a regular Si-O bond near the interface of amorphous SiO2 on amorphous InGaZnO4 (model 2), 2.1 Å into the amorphous SiO2 from interface 1, total charge 0, reaction: Si-O + H2 → Si-H + H-O by DFT-HSE06 (remark: one path at one site in one model; may include a change elsewhere in the stack; not checked against measurements) → energy at the top of the minimum-energy path relative to the unreacted neutral site and isolated H$_{2}$ 2.68 eV, ΔE$_{FS}$ vs. neutral site + H$_{2}$(g) 1.75 eV
regular network Hf-O bond near the interface of a-InGaZnO$_{4}$ with an a-HfO$_{2}$ overlayer, 1.5 Å into the amorphous HfO2 from interface 2, total charge 0, reaction: Hf-O + H2 → Hf-H + H-O by RPBE (remark: one path at one site in one model; more than one step, with one saddle converged; not checked against measurements) → energy at the top of the minimum-energy path relative to the unreacted neutral site and isolated H$_{2}$ 2.82 eV